## HfNCl (R-3m), neutral Li interstitial, under +1.6% of biaxial strain in the (0001) plane (on the ordered crystal's own axes), 24-atom cell
optB86b-vdW results
calculated widest gap near the Fermi level: 2.124 eV
calculated gap between filled and empty levels: 0.000 eV
experiment: undoped HfNCl (β, R-3m): band gap = 3.5 eV (indirect, approximate)

## Ir3Ni3Pd2Si8 (Cm)
MACE-MPA-0 (machine-learned potential) results
volume: 13.7 Å³/atom

## Cd2SeTe (P3m1), (11-20) surface, 4.5 Å film
revPBE results
calculated smallest direct gap: 2.353 eV

## CaMnO3 (Pnma), (100) surface, 10.6 Å film
LDA results
remark: not the ground state
surface energy: 1.54 J/m2